crystal, symmetry, theory, formation energy from the elements [eV per atom]
CuTaO3, R-3c, HSE06, -2.13